DFT results

DFT-r2SCAN run on SrZrPdTe3 (P21/m) finished: formation enthalpy = -1.25 eV/atom
DFT-r2SCAN run on Sc6Rh5Ge (Immm), (001) surface, 13.7 Å thick film finished: work function = 3.79 eV
MS0 run on Y3Sc2AlPN5 (P1), near configuration (remark: doubtful: it includes the strain energy of another functional's geometry) finished: defect pairing energy (negative when pairing is favourable) = -0.509 eV
r²SCAN+rVV10 run on ReMoNb2Se8 (No. 25), neutral Re on the Se site (site 2 of 4), supercell size: 24 atoms finished: density of states N(E) averaged over approximately EF ± 0.4 eV = 0.349 states/eV per atom
DFT-HSE06 run on ordered ZnSe0.25Te0.25S0.5 (Cm) (remark: doubtful: it includes the strain energy of another functional's geometry) finished: enthalpy of mixing ΔH_mix from the Cm end members Zn4SeTe3 and Zn4SeS3 = 37.16 meV per atom
r²SCAN+SOC run on Ba5In2Sn (Fmmm), As substituting for Sn, 1 in 4 finished: density of states N(E) averaged over approximately EF ± 0.4 eV = 0.933 states/eV per atom
optB86b-vdW run on Sc3BiTe2 (Immm) (remark: doubtful: it includes the strain energy of another functional's geometry) finished: formation enthalpy = -1.02 eV/atom
DFT-PBEsol run on Ga2Al8P4SbAs5 (C2) finished: hole effective mass (harmonic mean over directions) = 0.249 m_0, enthalpy of mixing ΔH_mix from the Imm2 end members GaAl4P2As3 and GaAl4P2Sb3 = 7.900 meV per atom
DFT-r2SCAN run on KLuW2O8 (C2/c), neutral Lu vacancy, 48-atom cell finished: net spin magnetic moment per cell = 3 μ_B, largest atomic spin magnetic moment = 0.666 μ_B
DFT-r2SCAN run on Zr5InPb3 (P6_3/mcm), Cd substituting for In (Cd_In), on 1 of 4 sublattice sites finished: cell length a = 8.892 Å, c-axis length = 6.018 Å, average distance from the dopant site to its 8 nearest neighbors = 2.932 Å, ΔV_atom/V_atom = -0.223 %
DFT-PBEsol run on Fe5Sb4 (I4/m), neutral native Fe interstitial (Fe_i), 27-atom supercell finished: density of states N(E) averaged over approximately EF ± 0.4 eV = 0.879 states/eV per atom, near-EF spin polarization = -25.06 %, net spin magnetic moment per cell = 23.95 μ_B, largest atomic spin magnetic moment = 2.281 μ_B
DFT-HSE06 run on YRhBC (P4/nmm), neutral Rh vacancy (V_Rh), 32-atom supercell finished: density of states N(E) averaged over approximately EF ± 0.4 eV = 0.244 states/eV per atom
DFT-r2SCAN run on RbAlS2 (Ama2), (110) surface, 5.2 Å thick film finished: electron affinity χ = 2.12 eV
BEEF-vdW run on PbIn2O4 (C2/m) finished: density of states N(E) averaged over approximately EF ± 0.4 eV = 0.169 states/eV per atom
vdW-DF-cx run on CeNiAs (P-6m2), neutral Ce vacancy (V_Ce), 24-atom supercell, referenced to the pure elements (remark: doubtful: it includes the strain energy of another functional's geometry) finished: ΔEf = 3.76 eV
r²SCAN+D3(BJ) run on HfZrVSe6 (R3) (remark: doubtful) finished: density of states N(E) averaged over approximately EF ± 0.4 eV = 0.370 states/eV per atom